With optB88-vdW, we obtain for the MgYAg (10-10) surface (space group P-62m) (slab thickness = 13.1 Å) a density of states within about 0.2 eV of the Fermi level of 0.984 states/eV per atom.
Calculations on AgCu2Al3 (space group C2) with r2SCAN yield a density of states within about 0.2 eV of the Fermi level of 0.280 states/eV per atom.
With HSE06@PBE, we obtain for a neutral missing sulfur atom in ordered SnSe<sub>0.5</sub>S<sub>1.5</sub> (space group P-3m1) (calculated in a cell of 36 atoms) a calculated widest gap near the Fermi level of 1.110 eV and a calculated gap between filled and empty levels of 1.110 eV.
With PBE, we obtain for substitutional tungsten on the iodine site in hexagonal LiIO<sub>3</sub> (substituted fraction x = 1/6) a net spin moment of the cell of 1 μB and a largest spin moment on one atom of 0.124 μB.
With rev-vdW-DF2, we obtain for the ordered Hf<sub>0.5</sub>Ti<sub>1.5</sub>N (010) surface (space group Amm2) (slab thickness = 3.5 Å) (remark: doubtful: it includes the strain energy of another functional's geometry) a surface energy of 2.41 J/m².
Calculations on CsRb<sub>3</sub>WSeO<sub>6</sub> (space group P3) with LDA yield a formation energy of -1.85 eV per atom.
With PBEsol, we obtain for substitutional indium on the aluminum site in wurtzite AlN (space group P6<sub>3</sub>mc) (substituted fraction x = 1/18) a substitution energy of 3.50 eV.
Calculations on SbGaSe<sub>2</sub>Te (space group R3m) with PET-MAD-S 1.6 (machine-learned potential) (remark: doubtful: it includes the strain energy of another functional's geometry) yield a formation energy of -0.32 eV per atom.
With PBE, we obtain for C substituting for N (site 7 of 8) in Si5GeN8 (space group Pm) (1 in 24) a lattice constant a of 7.763 Å, a lattice constant b of 2.977 Å, a lattice constant c of 7.768 Å, a mean distance from the doped site to its 3 nearest neighbours of 1.837 Å and a change in volume per atom of 0.837 %.
With WC, we obtain for Fe<sub>6</sub>Sn<sub>2</sub>GeSi<sub>3</sub> (space group P-6m2) (remark: doubtful: it includes the strain energy of another functional's geometry) a formation energy of -0.25 eV per atom.
With r2SCAN, we obtain for the (100) surface of YSc2InN4 (space group I4/mmm) (9.3 Å film) a surface energy of 1.06 J/m².
Calculations on the TiGeO<sub>4</sub> (010) surface (space group Cmmm) (slab thickness = 6.5 Å) with BLYP (remark: doubtful: it includes the strain energy of another functional's geometry) yield a surface energy of 0.47 J/m².
With PET-OMat-S (machine-learned potential), we obtain for Bi<sub>2</sub>FeRuO<sub>6</sub> (space group R3) a bulk modulus of 104 GPa.
Calculations on substitutional arsenic on the sulfur site (site 2 of 4) in TiMoS<sub>4</sub> (space group R3m) (substituted fraction x = 1/16) with r2SCAN+D3(BJ) yield a substitution energy of 2.44 eV.
Calculations on SrPbHfTiO6 (space group I-4) with LDA yield a volume of 12.4 Å³ per atom.
With PBE, we obtain for substitutional phosphorus on the sulfur site in Tl<sub>3</sub>SbS<sub>3</sub> (space group R3m) (substituted fraction x = 1/12) (remark: doubtful: it includes the strain energy of another functional's geometry) a substitution energy of 1.99 eV.